When ZrCu$_{2}$Cd (space group Fm$\bar{3}$m) is calculated with SevenNet-0 (machine-learned potential), the mean atomic volume is 16.4 Å3/atom.